Relaxed structures from a DFT study of SiH2Cl2 adsorbed on bare GaSb(110)

They can include metastable forms and reference structures, such as a clean host or a free molecule. Learned potentials proposed many of the starting structures, and made any amorphous part.

A slab (Cl2Ga30H2Sb30Si), relaxed in r2SCAN+rVV10 with the first 24 atoms held:
65
Lattice="12.9496 0 0 0 12.209 0 0 0 30" pbc="T T F"
Sb 2.157 4.775 5.002
Sb 6.475 4.777 5
Sb 10.793 4.775 5.002
Sb 2.159 10.876 5
Sb 6.475 10.875 5.001
Sb 10.791 10.876 5
Ga 0 3.484 5.759
Ga 4.317 3.487 5.758
Ga 8.633 3.487 5.758
Ga 0 9.585 5.756
Ga 4.316 9.586 5.758
Ga 8.633 9.586 5.758
Sb 0 1.48 7.437
Sb 4.318 1.482 7.436
Sb 8.632 1.482 7.436
Ga 2.156 6.043 7.356
Ga 6.475 6.041 7.355
Ga 10.794 6.043 7.356
Sb 0 7.59 7.443
Sb 4.316 7.584 7.438
Sb 8.634 7.584 7.438
Ga 2.16 12.147 7.351
Ga 6.475 12.145 7.352
Ga 10.789 12.147 7.351
Ga 0.002 3.029 9.589
Ga 4.314 3.03 9.589
Ga 8.632 3.03 9.59
Sb 2.157 4.575 9.589
Sb 6.473 4.573 9.583
Sb 10.793 4.571 9.586
Ga 0.003 9.147 9.591
Ga 4.316 9.143 9.585
Ga 8.638 9.147 9.581
Sb 2.162 10.691 9.59
Sb 6.476 10.685 9.589
Sb 10.794 10.691 9.588
Sb 0.006 1.482 11.745
Sb 4.324 1.492 11.742
Sb 8.631 1.482 11.748
Sb 0 7.582 11.733
Sb 4.305 7.58 11.727
Sb 8.638 7.581 11.719
Ga 2.151 6.029 11.829
Ga 10.794 6.039 11.813
Ga 6.473 6.056 11.798
Ga 6.47 12.146 11.827
Ga 2.17 12.153 11.829
Ga 10.793 12.152 11.825
Ga 0.016 3.484 13.428
Ga 8.644 3.503 13.409
Ga 4.303 9.574 13.413
Ga 8.641 9.572 13.405
Ga 12.943 9.582 13.412
Ga 4.338 3.443 13.495
Sb 2.17 4.777 14.184
Sb 6.494 4.816 14.151
Sb 10.805 4.78 14.174
Sb 6.475 10.84 14.161
Sb 2.151 10.867 14.176
Sb 10.786 10.872 14.174
H 7.259 1.668 15.615
Cl 4.369 1.658 15.829
Si 6.251 1.844 16.674
H 6.309 3.162 17.325
Cl 6.467 0.388 18.077

A slab (Cl2Ga30H2Sb30Si), relaxed in r2SCAN+rVV10 with the first 24 atoms held:
65
Lattice="12.9496 0 0 0 12.209 0 0 0 30" pbc="T T F"
Sb 2.157 4.775 5.002
Sb 6.475 4.777 5
Sb 10.793 4.775 5.002
Sb 2.159 10.876 5
Sb 6.475 10.875 5.001
Sb 10.791 10.876 5
Ga 0 3.484 5.759
Ga 4.317 3.487 5.758
Ga 8.633 3.487 5.758
Ga 0 9.585 5.756
Ga 4.316 9.586 5.758
Ga 8.633 9.586 5.758
Sb 0 1.48 7.437
Sb 4.318 1.482 7.436
Sb 8.632 1.482 7.436
Ga 2.156 6.043 7.356
Ga 6.475 6.041 7.355
Ga 10.794 6.043 7.356
Sb 0 7.59 7.443
Sb 4.316 7.584 7.438
Sb 8.634 7.584 7.438
Ga 2.16 12.147 7.351
Ga 6.475 12.145 7.352
Ga 10.789 12.147 7.351
Ga 0 3.033 9.591
Ga 4.317 3.045 9.574
Ga 8.636 3.034 9.588
Sb 2.155 4.581 9.587
Sb 6.48 4.579 9.589
Sb 10.792 4.58 9.592
Ga 4.32 9.138 9.587
Ga 8.635 9.136 9.591
Ga 12.948 9.144 9.592
Sb 2.16 10.682 9.585
Sb 6.478 10.682 9.587
Sb 10.79 10.686 9.59
Sb 0.003 1.485 11.747
Sb 4.314 1.488 11.711
Sb 8.633 1.483 11.74
Sb 0.003 7.583 11.737
Sb 4.326 7.574 11.73
Sb 8.631 7.585 11.747
Ga 2.163 6.04 11.824
Ga 6.481 6.025 11.836
Ga 10.792 6.042 11.83
Ga 2.162 12.151 11.813
Ga 6.47 12.154 11.815
Ga 10.793 12.152 11.823
Ga 0.01 3.48 13.442
Ga 4.309 3.454 13.435
Ga 8.633 3.479 13.43
Ga 4.325 9.574 13.406
Ga 8.634 9.595 13.423
Ga 12.936 9.585 13.415
Sb 2.165 4.785 14.177
Sb 6.469 4.756 14.19
Sb 10.793 4.77 14.183
Sb 2.163 10.856 14.152
Sb 6.467 10.884 14.171
Sb 10.791 10.887 14.181
H 3.909 1.595 14.995
Si 3.643 1.4 16.445
Cl 1.679 1.819 16.812
H 3.955 0.036 16.897
Cl 4.822 2.728 17.452

A slab (Cl2Ga30H2Sb30Si), relaxed in r2SCAN+rVV10 with the first 24 atoms held:
65
Lattice="12.9496 0 0 0 12.209 0 0 0 30" pbc="T T F"
Sb 2.157 4.775 5.002
Sb 6.475 4.777 5
Sb 10.793 4.775 5.002
Sb 2.159 10.876 5
Sb 6.475 10.875 5.001
Sb 10.791 10.876 5
Ga 0 3.484 5.759
Ga 4.317 3.487 5.758
Ga 8.633 3.487 5.758
Ga 0 9.585 5.756
Ga 4.316 9.586 5.758
Ga 8.633 9.586 5.758
Sb 0 1.48 7.437
Sb 4.318 1.482 7.436
Sb 8.632 1.482 7.436
Ga 2.156 6.043 7.356
Ga 6.475 6.041 7.355
Ga 10.794 6.043 7.356
Sb 0 7.59 7.443
Sb 4.316 7.584 7.438
Sb 8.634 7.584 7.438
Ga 2.16 12.147 7.351
Ga 6.475 12.145 7.352
Ga 10.789 12.147 7.351
Ga 4.314 3.029 9.592
Ga 8.634 3.028 9.59
Ga 12.947 3.028 9.59
Sb 2.156 4.571 9.579
Sb 6.476 4.57 9.586
Sb 10.79 4.573 9.588
Ga 4.323 9.149 9.58
Ga 8.635 9.142 9.588
Ga 12.946 9.149 9.588
Sb 2.16 10.687 9.588
Sb 6.479 10.691 9.59
Sb 10.79 10.693 9.591
Sb 0.006 1.496 11.746
Sb 8.637 1.484 11.749
Sb 4.322 7.577 11.712
Sb 8.635 7.579 11.733
Sb 12.939 7.573 11.72
Sb 4.312 1.489 11.756
Ga 2.159 6.048 11.796
Ga 6.479 6.036 11.815
Ga 10.785 6.023 11.83
Ga 2.153 12.151 11.821
Ga 6.473 12.155 11.826
Ga 10.8 12.155 11.829
Ga 4.321 3.512 13.421
Ga 8.647 3.487 13.431
Ga 4.33 9.562 13.4
Ga 8.625 9.58 13.412
Ga 12.92 9.562 13.405
Ga 0.027 3.448 13.501
Sb 2.152 10.817 14.141
Sb 2.174 4.831 14.155
Sb 6.488 4.784 14.179
Sb 10.802 4.775 14.189
Sb 6.467 10.87 14.174
Sb 10.78 10.867 14.176
H 2.973 1.649 15.387
Cl 0.108 1.655 15.83
Si 2.054 1.522 16.531
H 2.165 0.263 17.278
Cl 2.38 3.081 17.806

A slab (Cl2Ga30H2Sb30Si), relaxed in r2SCAN+rVV10 with the first 24 atoms held:
65
Lattice="12.9496 0 0 0 12.209 0 0 0 30" pbc="T T F"
Sb 2.157 4.775 5.002
Sb 6.475 4.777 5
Sb 10.793 4.775 5.002
Sb 2.159 10.876 5
Sb 6.475 10.875 5.001
Sb 10.791 10.876 5
Ga 0 3.484 5.759
Ga 4.317 3.487 5.758
Ga 8.633 3.487 5.758
Ga 0 9.585 5.756
Ga 4.316 9.586 5.758
Ga 8.633 9.586 5.758
Sb 0 1.48 7.437
Sb 4.318 1.482 7.436
Sb 8.632 1.482 7.436
Ga 2.156 6.043 7.356
Ga 6.475 6.041 7.355
Ga 10.794 6.043 7.356
Sb 0 7.59 7.443
Sb 4.316 7.584 7.438
Sb 8.634 7.584 7.438
Ga 2.16 12.147 7.351
Ga 6.475 12.145 7.352
Ga 10.789 12.147 7.351
Ga 0.002 3.036 9.595
Ga 4.325 3.044 9.574
Ga 8.627 3.011 9.601
Sb 2.162 4.583 9.593
Sb 6.487 4.574 9.58
Sb 10.78 4.561 9.581
Ga 4.328 9.145 9.585
Ga 8.631 9.135 9.591
Ga 12.937 9.155 9.584
Sb 2.16 10.68 9.579
Sb 6.48 10.689 9.596
Sb 10.782 10.691 9.589
Ga 2.198 0.089 11.693
Sb 4.349 1.586 11.748
Sb 4.335 7.526 11.696
Sb 12.941 7.529 11.683
Sb 8.62 7.572 11.73
Sb 8.618 1.488 11.781
Sb 12.927 1.516 11.777
Ga 10.767 6.013 11.815
Ga 6.435 12.17 11.821
Ga 10.782 12.154 11.819
Ga 2.159 5.987 11.876
Ga 6.494 5.973 11.853
Ga 4.556 9.453 13.419
Ga 12.76 9.457 13.4
Ga 8.628 9.568 13.41
Ga 0.015 3.527 13.475
Ga 8.598 3.507 13.471
Ga 4.308 3.221 13.832
Sb 2.179 10.601 13.788
Sb 2.179 4.779 14.217
Sb 6.442 4.776 14.206
Sb 10.777 4.791 14.184
Sb 6.524 10.924 14.223
Sb 10.759 10.897 14.2
Cl 4.296 1.679 15.473
H 1.326 0.885 15.956
Si 1.91 11.743 16.079
H 3.152 11.673 16.865
Cl 0.526 10.56 17.069
